Calculated properties

According to PBEsol, the (100) surface of cubic GeTe (Fm-3m) (18.0 Å film) has an E_surf of 0.22 J/m2.
In experiments on Ge (Fd-3m), the surface energy is 1.06 J/m² ((111) face). According to PBEsol, the (111) facet of simple cubic Ge (Pm-3m) (6.2 Å thick) has an E_surf of 1.04 J/m2.
At the vdW-DF-cx level, the (11-20) facet of Li2BiNbO6 (R-3) (7.7 Å thick) (remark: doubtful: it includes the strain energy of another functional's geometry) shows an E_surf of 1.24 J/m2.
At the PBEsol level, the (100) facet of YTiGe (P4/nmm) (8.0 Å thick) shows an E_surf of 1.72 J/m2.
According to r2SCAN, the (100) facet of KLaTiO4 (P4/nmm) (5.7 Å thick) (remark: doubtful: it includes the strain energy of another functional's geometry) has an E_surf of 1.02 J/m2.
According to PBEsol, the (11-20) facet of CdSnP2 (P3m1) (4.2 Å thick) has an E_surf of 0.43 J/m2.
According to PBE, the (101) surface of MnSi2 (I4/mcm) (5.4 Å film) (remark: doubtful) has an E_surf of 1.68 J/m2.
According to PET-OMat-S (machine-learned potential), the (11-20) facet of K2Ge2CS (P3m1) (5.2 Å thick) has an E_surf of -0.17 J/m2.
At the PBEsol level, the (100) surface of Na3LiAgCl3Br2 (Imm2) (6.0 Å film) shows an E_surf of 0.35 J/m2.
At the MACE-MPA-0 (machine-learned potential) level, the (11-20) facet of TiSiC2 (R3m) (6.4 Å thick) shows an E_surf of 1.90 J/m2.
According to PBEsol, the (100) surface of PbCd2S3 (Imm2) (4.2 Å film) has an E_surf of 0.27 J/m2.
At the PBE level, the (11-20) facet of Y2C electride (R-3m) (9.0 Å thick) shows an E_surf of 1.29 J/m2.
At the PBEsol level, the (010) facet of Al3InP2Sb2 (Cm) (8.4 Å thick) (remark: doubtful: it includes the strain energy of another functional's geometry) shows an E_surf of 0.69 J/m2.
At the PBE level, the (11-20) surface of AgSbTe2 (R-3m) (6.5 Å film) shows an E_surf of 0.36 J/m2.
Experiment gives NbC (Fm-3m) a mean surface energy of 2.35 J/m². According to PBEsol, the (001) facet of rock-salt NbC (6.7 Å thick) has an E_surf of 1.72 J/m2.
According to SevenNet-l3i5 (machine-learned potential), the (010) facet of Sr2PbO4-type Cd2SnO4 (5.0 Å thick) has an E_surf of 0.76 J/m2.
Experiment gives the (001) surface of MgO (Fm-3m) a surface energy of 1.2 J/m² (rock-salt, (001) face). At the PBE+D3(BJ) level, the (001) facet of MgO (17.0 Å thick) (remark: doubtful: it includes the strain energy of another functional's geometry) shows an E_surf of 1.39 J/m2.
According to SevenNet-l3i5 (machine-learned potential), the (001) facet of MgTa2O6 (P4_2/mnm) (4.6 Å thick) has an E_surf of 2.41 J/m2.
According to PET-OMat-S (machine-learned potential), the (100) facet of TaNiAl2 (I-4m2) (7.5 Å thick) has an E_surf of 1.75 J/m2.
At the PW91 level, the (110) facet of YSc4N5 (I4/mmm) (6.9 Å thick) (remark: doubtful: it includes the strain energy of another functional's geometry) shows an E_surf of 1.08 J/m2.
At the LDA level, the (110) surface of zinc-blende CdTe (F-43m) (4.7 Å film) (remark: doubtful: it includes the strain energy of another functional's geometry) shows an E_surf of 0.29 J/m2.
According to r2SCAN+D4, the (11-20) surface of InGaAsBi (R3m) (11.0 Å film) (remark: doubtful: it includes the strain energy of another functional's geometry) has an E_surf of 0.55 J/m2.
At the LDA level, the (11-20) facet of CuPt-ordered In0.5Ga0.5Sb (8.9 Å thick) shows an E_surf of 0.54 J/m2.
In the lab, Pt (Fm-3m) shows a mean surface energy of 2.28 J/m² (at the melting point). At the PET-OMat-S (machine-learned potential) level, the (001) facet of Pt (7.8 Å thick) shows an E_surf of 1.89 J/m2.
At the PBE level, the (110) facet of β-NiAl (10.1 Å thick) shows an E_surf of 1.73 J/m2.
According to PBE, the (001) facet of TiGeSi (C2/c) (8.6 Å thick) (remark: doubtful: it includes the strain energy of another functional's geometry) has an E_surf of 1.65 J/m2.
According to RPBE, the (001) facet of CoNi2Si6 (Immm) (5.7 Å thick) (remark: doubtful: it includes the strain energy of another functional's geometry) has an E_surf of 1.33 J/m2.
At the PBEsol level, the (010) facet of Ga3AsSb2 (Imm2) (12.7 Å thick) shows an E_surf of 0.56 J/m2.
At the RPBE level, the (001) surface of HfTi2N3 (Immm) (18.5 Å film) (remark: doubtful: it includes the strain energy of another functional's geometry) shows an E_surf of 2.52 J/m2.
According to PET-OMat-S (machine-learned potential), the (001) facet of IrO2 (P4_2/mnm) (7.9 Å thick) has an E_surf of 2.29 J/m2.
At the PET-MAD-S 1.6 (machine-learned potential) level, the (001) facet of Ta2NbC3 (I4/mmm) (6.7 Å thick) shows an E_surf of 1.55 J/m2.
At the PBE level, the (100) facet of ordered Ta0.8Nb0.2C (C2/m) (18.3 Å thick) shows an E_surf of 3.28 J/m2.